DFT results

triclinic niobium titanium tin sulfide (Nb<sub>2</sub>TiSnS<sub>8</sub>) in P-1, #2 by HSE06+D3(BJ) (remark: doubtful: the cell and its end members may not have kept one structure) → formation energy referenced to the C2/m phases of NbSnS<sub>4</sub> and NbTiS<sub>4</sub> 43.65 meV atom⁻¹